1. a-SiO₂, surface OH number density = 4.1 per nm², etch step (*O)Si(OH)3 + H2O(g) → *OH + Si(OH)4(g) (H2O breaking the last Si-O back bond, with a neighbouring group of the surface as the proton's relay; once the site has reacted with 1 H2O), site with one Si atom initially bonded to four O atoms (1.61, 1.62, 1.63, 1.64 Å), 1.45 nm² surface cell: transition-state theory on rev-vdW-DF2//r2SCAN+rVV10 (remark: r2SCAN+rVV10 missed its lab check on barriers; a higher saddle may lie on the way; one patch of a glass that a learned potential made; one site of one small amorphous model; the products lie above the transition state; the surface is metastable, as it has a lower form) log10 k (k in s⁻¹) at 25 °C, starting from the adsorbed state -8.4, log10 k (k in s⁻¹) at 250 °C, starting from the adsorbed state 0.3, log10 k (k in s⁻¹) at 600 °C, starting from the adsorbed state 4.9
2. amorphous ZrSiO4, reaction Si-O + H2 → Si-H + H-O of one molecule with one Si-O bond, at one 1.65 Å bond picked as typical, with the attacked Si bonded to 4 O, and the leaving O to 1 Si and 2 Zr at angles of 98° and 139° to the bond: r2SCAN on r2SCAN+rVV10 geometries (remark: not checked against measurements; a learned potential made the glass; the search is unsure in glasses with a metal) initial-state energy (molecule next to the bond) referenced to the free gas and the bare glass 0.23 eV
3. cyclo[CCHCHCHCH] adsorbed on Mo/N-terminated β-Mo2N(001): rev-vdW-DF2 shortest C–Mo bond length between adsorbate and surface 2.12 angstrom, shortest H–Mo bond length between adsorbate and surface 2.06 angstrom, longest C-C bond length in the adsorbate 1.47 angstrom, d_max(C-H) within the adsorbate 1.14 angstrom
4. [Ce(C₆H₅O₃)(H₂O)₆]2+ cation in aqueous media, dodecahedral, doublet, ligand bound by 1 carbonyl O and 1 phenolic O; ligand, in any protonation state: maltolate: B3LYP-D4/C-PCM with 12 explicit outer waters d_mean(Ce–O_phenolic) 2.414 angstrom, average of the Ce–O(C=O) bond lengths 2.555 angstrom, mean Ce–O(H2O) bond length 2.590 angstrom, number of H-bonds donated to outer-shell waters 12, hydrogen-bond number N_HB (donor: outer waters, acceptor: solute) 5